TiNbC2 (Pmmn, orthorhombic) | PET-OMAD-S (machine-learned potential) | lowest ω_opt(Γ) (< 0 if imaginary) 167.7 1/cm
Na2CaSbH (P4/mmm) | PET-MAD-S 1.6 (machine-learned potential) | lowest ω_opt(Γ) (< 0 if imaginary) 103.8 1/cm